Q: What does RPBE on r2SCAN geometries give for Mo diffusing by the vacancy mechanism in HfN (hafnium nitride) [No. 225] (substituting for Hf, as a complex with a vacant Hf site) (remark: not checked against measurements; activation energies built on it missed their lab check)?
A: The migration energy for three-dimensional diffusion is 3.86 eV and the highest saddle-point energy for solute jumps, relative to the most stable solute–vacancy pair is 3.86 eV.